According to r2SCAN-D4//ωB97X-D3(BJ), C2H3⁻ formation by dissociative electron capture in gaseous GeH2(vinyl) with loss of neutral GeH2 (remark: not checked against measurements) has an Eth (thermochemical, 0 K) of 2.15 eV. At the r2SCAN-D4//ωB97X-D3(BJ) level, the gas-phase ion-pair formation e⁻ + PH2(OtBu) → PH(OtBu)⁺ + H⁻ + e⁻ (remark: not checked against measurements) shows an Eth (thermochemical, 0 K) of 9.90 eV. At the r2SCAN-D4//ωB97X-D3(BJ) level, the gas-phase ion-pair formation e⁻ + AlMe2(tBu) → AlMe2⁻ + tBu⁺ + e⁻ (remark: not checked against measurements) shows an Eth (thermochemical, 0 K) of 8.66 eV. According to CCSD(T)//ωB97X-D3(BJ), the dissociation of an isolated Rh(O)H molecule into RhH and O⁻ upon capture of a free electron (remark: not checked against measurements; some of this molecule's thresholds have a large triples correction) has an Eth (thermochemical, 0 K) of 2.43 eV.